DFT results

At the PBE level, B20 CoSi in P213 (+1% biaxial strain in the (001) plane, other dimensions held) shows a strain-induced change in total energy of 3.219 meV per atom and a mean in-plane stress σ∥ (positive = tensile) of 4.814 GPa.
At the PBE level, Pt2SnSi in Pmn21 (-1% biaxial strain in the (001) plane) shows a DOS within ~0.2 eV of EF of 0.275 states/eV per atom.
At the PBEsol level, RuCoPt2Si8 in P4mm (using the RuCoNi2Si8 cell parameters) shows an average nearest-neighbor distance of 2.312 Å and a mean distance between the platinum site and the 8 closest atoms of 2.396 Å.
According to optB88-vdW, ZnIn4GeN6 in Cm has a formation energy per atom of -0.11 eV/atom.
At the LDA level, CdSn2CuO4 in P4mm (remark: doubtful) shows a DOS within ~0.2 eV of EF of 0.123 states/eV per atom.
At the MACE-MPA-0 (machine-learned potential) level, Lu3GeN3O2 in Fmm2 shows a volume of 12.0 A^3/atom.
According to PBEsol, Sn2CGe in P-4m2 has a lowest zone-center optical phonon frequency (negative if imaginary) of 69.20 cm-1.
According to LAK, MgSnN2 in P3m1 has a lowest zone-center optical phonon frequency (negative if imaginary) of 142.2 cm-1.
According to SevenNet-l3i5 (machine-learned potential), SnWO5 in Pm (uniaxially strained by -1.2% along [001]) has a volume of 14.2 A^3/atom.
Experimentally, Fe3Pt (Cu3Au type, Pm-3m) at ambient pressure has a saturation moment per atom of 2.24 μB (0 K, ordered state). According to RPBE, L12 Fe3Pt (pressure: 12 GPa) (remark: doubtful) has a magnetic moment of 2.08 μB per atom.
Measurements on unstrained LiBiO3 (Pccn) find an optical gap of 1.7 eV (diffuse reflectance). At the PBE0@PBE level, LiBiO3 in R-3c (on the lattice of LiNbO3) shows a computed minimum direct energy gap of 3.240 eV.
According to PET-OMAD-S (machine-learned potential), NiCuAl2 in P4/mmm (under biaxial strain of +3% in the (001) plane) (remark: without LO-TO splitting) has a highest phonon wavenumber at q = 0 (without LO–TO splitting) of 378 cm-1.